Simulation summary

Q: What does r²SCAN give for an N dangling bond + H, backed by two Si, near the interface of Si3N4 on polar GaN faces (2.5 Å into the amorphous Si3N4 from interface 2, the N face, (000-1), of GaN against Si3N4) (remark: one site in one model; a lower structure may be missing; not checked against measurements)?
A: The binding energy with respect to free atomic hydrogen for a mid-gap Fermi level in GaN (positive means favourable) is 4.10 eV and the energy released on binding a free H atom with the Fermi level at the bottom of the GaN conduction band is 3.26 eV.

Task: estimate the HISS result for an N vacancy with added H near the interface of SiO2 on the polar faces of GaN (5.9 Å into the GaN from interface 2, the N face, (000-1), of GaN against SiO2) (remark: one site in one model; not checked against measurements).
Answer: detachment energy of hydrogen as a free atom, with the charge state staying at +1 1.24 eV, detachment energy of hydrogen as a free atom, with the charge state staying at 0 2.40 eV and energy released on binding a free H atom with the Fermi level at the bottom of the GaN conduction band 1.94 eV

Task: estimate the HISS result for N on O's site with added H near the interface of amorphous SiO2 on amorphous InGaZnO4 (model 2) (6.4 Å into the amorphous InGaZnO4 from interface 1) (remark: one site in one model; includes a wider rearrangement of the stack; not checked against measurements).
Answer: detachment energy of hydrogen as a free atom, with the charge state staying at +2 2.20 eV

Q: What does HSE give for a V_As–H complex near the Al2O3/cation-terminated In0.5Ga0.5As(001) interface (2.0 Å into the In0.5Ga0.5As from interface 1, the upper cation-terminated (001) face of In0.5Ga0.5As against Al2O3) (remark: one site in one model; includes a wider rearrangement of the stack; the passivant doesn't stay bonded at the defect; its depth differs with its charge; not checked against measurements)?
A: The detachment energy of hydrogen as a free atom, with the charge state staying at +1 is 1.79 eV and the binding energy (BE) relative to gas-phase atomic H (EF − E_VBM = 0 in In0.5Ga0.5As, positive means bound) is 2.27 eV.